Computed values

## trimanganese silicide in Fm-3m
DFT-HSE06 results
N(E) within ~0.4 eV of EF: 0.321 states/eV per atom
spin polarization ratio near the Fermi energy: -90.16 %
maximum atom-resolved spin moment: 1.316 μ_B
observed: ordered moment = 1.72 μB (DO3, for Mn, B site)

## Ga2 Mg1 Ti1 in P4/mmm, Cd_Mg, substituted fraction x = 1/8
DFT-PBEsol results
energy of substitution: 0.31 eV

## Hf1 S6 Ti1 Zr1, Cl_S (next to 2 Hf and 1 Zr) in a sheet, Cl doping level: 5.56%
DFT-HSE06 results
remark: doubtful: the run may have ended in a false, metastable or unconverged electronic or spin state
maximum atom-resolved spin moment: 0.792 μ_B

## La3Fe2Sn7 in P2/m, Ba substituting for La (next to 4 Fe and 10 Sn), 1 in 6
DFT-r2SCAN results
N(E) within ~0.4 eV of EF: 0.557 states/eV per atom
spin polarization ratio near the Fermi energy: -33.22 %
net spin magnetization integrated over the cell: 8.389 μ_B
maximum atom-resolved spin moment: 2.271 μ_B

## BaSrRhGe in R3m, (11-20) surface, 6.5 Å film
DFT-PBEsol results
work function: 2.66 eV

## Ga2 O2 Sc5 Y1 in Amm2
MACE-MPA-0 (machine-learned potential) results
formation energy: -1.53 eV/atom

## Ga5 Ti2 in P4/mbm, (1 0 0) surface plane, 4.5 Å thin film
r²SCAN+SOC results
work function: 3.87 eV

## BaSrFe4Se8 in P4/m
TM results
remark: not the ground state; doubtful: it includes the strain energy of another functional's geometry
formation energy: -0.69 eV/atom